Calculations on an In atom (bonded to 5 O at 2.05 to 2.21 Å) in In-Zn-O in the amorphous phase (In:Zn at. ratio 5:1) (defect-free, quenched sample 5) with DFT (r2SCAN) (remark: such values missed their lab check, which had only other elements; a learned potential made the glass) yield a QCC C_Q for In-115 of -69 MHz and an asymmetry η_Q of the quadrupole coupling tensor of 0.77.